First-principles data

1. La6Sn3Br2Cl4 (P3m1): HSE06 theoretical Eg 0.38 eV
2. BaAl2Se4 (P4/nbm): HSE06 theoretical Eg 3.89 eV